{"formula": "CaAu8Al4", "sg": "I4/mmm", "case": "(310) surface", "xc": "DFT-r2SCAN", "surface energy [J m⁻²]": 0.96}
{"formula": "GaAl2N3", "sg": "Cc", "case": "(30-1) surface", "xc": "DFT-r2SCAN", "surface energy [J m⁻²]": 2.33}
{"formula": "Li3Sr8Cu2Si4I2Cl3(0001)", "sg": "R-3m", "xc": "r2SCAN+rVV10", "remark": "may be polar", "surface energy [J m⁻²]": 0.53}
{"formula": "perovskite GdTiO3(301)", "xc": "DFT-r2SCAN", "surface energy [J m⁻²]": 1.47}
{"formula": "Al2F7(11-23)", "sg": "R3m", "xc": "DFT-r2SCAN", "remark": "may be polar", "surface energy [J m⁻²]": 0.88}
{"formula": "Ca2CdO3(131)", "sg": "C2/m", "xc": "DFT-r2SCAN", "surface energy [J m⁻²]": 0.77}
{"formula": "La2Zn3Cl12(10-1)", "sg": "C2/c", "xc": "r2SCAN+rVV10", "remark": "perhaps lowered by a distortion", "surface energy [J m⁻²]": 0.29}
{"formula": "AlVO(PO4)", "sg": "C2/c", "case": "(20-1) surface plane", "xc": "DFT-r2SCAN", "surface energy [J m⁻²]": 1.24}
{"formula": "Nd5NSe4(10-2)", "sg": "P2_1/m", "xc": "DFT-r2SCAN", "surface energy [J m⁻²]": 0.62}
{"formula": "MgTa2O6(110)", "sg": "Pbcn", "xc": "DFT-r2SCAN", "surface energy [J m⁻²]": 0.82}
{"formula": "V6TcRh(116)", "sg": "I4/mmm", "xc": "DFT-r2SCAN", "surface energy [J m⁻²]": 3.14}
{"formula": "SrCa2P2(0001)", "sg": "P-3m1", "xc": "DFT-r2SCAN", "surface energy [J m⁻²]": 0.56}